Computed values

When a Mn_Cu center in CuAgSr (I-4m2) (1 out of 10) is calculated with GGA-PBEsol, the density of states within about 0.4 eV of the Fermi level is 0.474 states/eV per atom, the spin polarisation near the Fermi level is -14.01 %, the net spin moment of the cell is 3.866 μB and the largest spin moment on one atom is 3.815 μB.